Crystal & Case & Method & Remark & Result \\
\hline
CoSi2(111) (bare, Si-Co-Si termination) & C atom (bonded to H and 2 C, and to Si and Co of the surface) of intact adsorbed MgCp2, coverage 0.91 per nm² & PBEsol ΔSCF on r2SCAN+rVV10 geometries & not checked against measurements; partly dissociated, with a bond stretched by over 18% & core-level C 1s binding-energy shift (relative to C bonded to H, 2 C and Mg in gaseous MgCp2, after adding the adsorbate-free surface's work function) -0.20 eV \\
the reaction hfac* → CF3CCHC(CF3)O* + O* on Al-terminated θ-CuAl2(001) & hfac: hexafluoroacetylacetonate & rev-vdW-DF2 & this method missed its lab check; the surface itself rearranges & forward barrier E_a,fwd, referenced to the adsorbed reactant 0.22 eV \\
H/Si(001)-(2×1) & band of the wag of GeH2 bonded to two Si (mixed with the twist of GeH2 bonded to two Si; 2 modes per cell) at the reacting site before the step H* + H* → H2(g) (with one atom from each of two neighbouring top atoms that aren't dimerised (GeH-H and GeH-H); each site atom also has an outer H), 2.4 nm² cell & r2SCAN+rVV10 & - & intensity-weighted band center in the harmonic approximation 594 cm⁻¹; harmonic wavenumber after deuteration (H → D) 426 cm⁻¹ \\
hydroxylated m-HfO2(-111) with 2.3 terminal and 2.3 bridging OH groups per nm² & band of the antisymmetric W-F stretch of F bonded to W (one mode per cell) at the reacting site after the step O-H* + WF6 → O-WF5* + HF, 1.3 nm² cell & GGA-PBEsol & not checked against measurements; the product may have lower forms & IR intensity per cell from the dynamic dipole normal to the surface 0.3 km/mol \\
Si–N bond rupture upon H3PO4 attack on the silicon nitride model compound Si(NH2)2F-NHSiH3 in aqueous media & 2 further explicit waters, etchant at 1 mol/L, associative path & r2SCAN-D4/SMD//B3LYP-D4 & this method missed its lab check & Gibbs free energy of the reactant complex relative to the separated reactants at 25 °C -6.0 kJ/mol; activation free energy from the separated reactants to the first transition state (Si–O bond formation) at 25 °C 0.7 kJ/mol; free-energy difference at 25 °C (first intermediate, an adduct, minus separated reactants) -49.9 kJ/mol; Gibbs free energy of TS2 (2 H transfers) relative to the separated reactants at 25 °C -47.9 kJ/mol; relative free energy at 25 °C of the adduct formed as the second intermediate, with the sum of the isolated reactants set to zero -69.4 kJ/mol; TS3 free energy referenced to the free reactants (Si-O bond making, 25 °C) -47.2 kJ/mol \\
adsorbed HI + adsorbed Cl → adsorbed HCl + adsorbed I over W(110) & - & harmonic transition-state theory on rev-vdW-DF2 & this method missed its lab check on barriers & log10(k_f/s⁻¹) at 200 °C, per site at unit coverages 10.8; log10(k_f/s⁻¹) at 300 °C, per site at unit coverages 11.1; log10(k_f/s⁻¹) at 400 °C, per site at unit coverages 11.4; log10(k_rev/s⁻¹) at 300 °C, per site at unit coverages 10.1 \\
[TiO(NO3)(OH)(H2O)3]⁰(aq) & octahedral, singlet, ligand bound by 1 O; ligand, in any protonation state: nitrate & B3LYP-D4/C-PCM with 12 explicit outer waters & - & average Ti–O(ligand) bond length 2.233 Å; mean Ti=O distance 1.652 Å; mean Ti–O(hydroxo) distance 1.860 Å; average Ti–O distance to the coordinated water molecules 2.221 Å; n_HB donated to outer-shell waters 6; number of H-bonds accepted by the solute from the outer waters 5 \\
gas-phase reaction AlHMe2 + HF → AlMe2F + H2 & - & PBE0-D3(BJ) & - & reaction enthalpy at 298 K -174.1 kJ/mol; reaction entropy change at 298 K, 1 bar -14 J/(mol K) \\
β-SiC & Ir incorporated on the C sublattice, charge +1, no free-carrier scattering & HSE06 (partly with r2SCAN force constants) + T-matrix and Boltzmann transport & the same calculation in r2SCAN missed its lab check on dopants that give free carriers; the defect's scattering is probably a little low; from a small supercell, whose images affect the defect strongly & k_L (300 K, defect conc. 1e17 cm⁻³) 538 W m⁻¹ K⁻¹; lattice thermal conductivity at room temperature for a defect concentration of 1 × 10¹⁸ cm⁻³ 517 W m⁻¹ K⁻¹; lattice thermal conductivity κ_l (300 K, 1e19 defects/cm³) 406 W m⁻¹ K⁻¹; κ_L at room temperature with 1 × 10²⁰ defects/cm³ 170 W m⁻¹ K⁻¹ \\
clean Ru(0001) surface & HfCl4 adsorbed on a full inhibitor layer of trimethoxy(propyl)silane (bound by Si(nPr)(OMe)3 → SiC6H15O3* + ½ H2; 1.9 per nm²), 1.57 nm² cell & transition-state theory on rev-vdW-DF2//r2SCAN+rVV10 & not checked against measurements; with estimated vibrations & Arrhenius E_des for intact molecular desorption at 250 °C 0.66 eV; log10[k_des,mol (s⁻¹)] at 150 °C 9.2; log10[k_des,mol (s⁻¹)] at 250 °C 10.7; log10[k_des,mol (s⁻¹)] at 350 °C 11.7 \\
a-InGaZnO (In:Ga:Zn = 1:1:2) & O atom (neighbours Ga at 1.88 Å (which has 4 O), In at 2.09 Å (6 O), In at 2.16 Å (5 O); 2.43 Å from the defect) at interstitial H (charge -1; as H on metal; nearest metals Ga at 1.6 Å, Ga at 2.4 Å, In at 2.4 Å, Zn at 2.5 Å and Zn at 3.2 Å) & HSE06 on r2SCAN geometries & such values missed their lab check; a learned potential made the glass; usually not the lowest form at this charge & ¹⁷O QCC (C_Q) 3.51 MHz; electric field gradient asymmetry parameter 0.43 \\
gas-phase dissociation IrCp(PMe3)⁺ → Ir(PMe3) + Cp⁺ & - & ωB97M-V//ωB97X-D3(BJ) & not checked against measurements & energy of dissociation at 0 K 5.78 eV \\